| Crystal | Symmetry | Theory | Energy of formation [eV per atom] |
|---|---|---|---|
| Ni2AgSb | Fm-3m | DFT-LDA | -0.04 |